{"compound": "two-atom system of uncharged Cr and Ir in free space", "system": "lowest state found, E(AB) − E(A) − E(B)", "method": "scalar-relativistic CCSD(T)", "remark": "not checked against measurements", "interatomic potential energy U(r) at r = 0.9 Å [eV]": 228.8}